1. La2Pd5Ga3 (Ibam): r²SCAN, from the optical spectrum free-carrier plasma frequency ω_p 3.13 eV
2. CaSc2O4 (Pnma, No. 62): HSE06 calculated E_g^dir 5.25 eV, crystallographic density D_x 3.92 g/cm3, E_compound − E_competing phases -7 meV atom⁻¹; vs measured: density 3.89 g/cm³
3. ZnAlAsS (R3m, No. 160): HSE06 net magnetization 0.0 Bohr magnetons per atom
4. Ba2Sc2(B2O5)(BO3)2 (C2/c, No. 15): r2SCAN crystallographic density D_x 4.14 g/cm3, E_compound − E_competing phases -4 meV atom⁻¹, cohesive energy E_c 6.75 eV per atom